DFT results

We ran DFT-PBEsol on yttrium scandium aluminum nitride (Y$_2$ScAlN$_4$) (space group I$\bar{4}$m2) and found that its enthalpy of formation is -1.60 eV atom⁻¹. We ran DFT-PBEsol on zinc sulfide (ZnS) (space group P3m1) and found that its enthalpy of formation is -0.83 eV atom⁻¹. Measurements on ZnS (zinc blende, F-43m) find a formation enthalpy of -49.2 kcal/mol (298 K). When W2RuCo3 (space group R-3m) is calculated with TM (remark: doubtful: it includes the strain energy of another functional's geometry), the enthalpy of formation is 0.09 eV atom⁻¹. We ran DFT-PBEsol on HgZn$_3$SeTe$_3$ (space group Amm2) and found that its enthalpy of formation is -0.35 eV atom⁻¹. We ran DFT-PBEsol on Pd$_2$AsTe$_3$ (space group P$\bar{3}$m1) and found that its enthalpy of formation is -0.29 eV atom⁻¹. We ran DFT-r2SCAN on manganese carbide (Mn$_3$C$_4$) (space group Immm) (remark: doubtful: it includes the strain energy of another functional's geometry) and found that its enthalpy of formation is 0.69 eV atom⁻¹. We ran WC on intermetallic LuMg$_2$La (space group Fm$\bar{3}$m) and found that its enthalpy of formation is -0.06 eV atom⁻¹. When NaAlSiO4 (space group I-4) is calculated with DFT-PBEsol, the enthalpy of formation is -2.81 eV atom⁻¹. Measurements on NaAlSiO4 (nepheline, P63) find a formation enthalpy of -3.0976 eV/atom (298 K, from the elements, adjusted for consistency with phase equilibria). When intermetallic Co$_2$AlSn$_2$ (space group P$\bar{3}$m1) is calculated with RPA@r²SCAN, the enthalpy of formation is -0.17 eV atom⁻¹. When intermetallic ZrMnPt$_2$ (space group Pmmm) is calculated with SevenNet-l3i5 (machine-learned potential) (remark: not the ground state), the enthalpy of formation is -0.75 eV atom⁻¹. When Mg$_3$SnSeTe$_3$ (space group R3m) is calculated with DFT-r2SCAN, the enthalpy of formation is -0.86 eV atom⁻¹. We ran rMS-RPBEl on intermetallic TaPtCoZn (space group F$\bar{4}$3m) (remark: not the ground state) and found that its enthalpy of formation is -0.44 eV atom⁻¹. When titanium nitride (Ti$_5$N$_4$) (space group I4/m) is calculated with RPA@r²SCAN (remark: doubtful: it includes the strain energy of another functional's geometry), the enthalpy of formation is -1.64 eV atom⁻¹. When intermetallic SrMgAl$_3$ (space group I$\bar{4}$m2) is calculated with SevenNet-0 (machine-learned potential), the enthalpy of formation is -0.19 eV atom⁻¹. We ran AM05 on Ge$_3$C$_4$ (space group C2/m) (remark: doubtful: it includes the strain energy of another functional's geometry) and found that its enthalpy of formation is 0.61 eV atom⁻¹. When calcium technetium fluoride (CaTcF$_6$) (space group R$\bar{3}$) is calculated with WC, the enthalpy of formation is -2.84 eV atom⁻¹.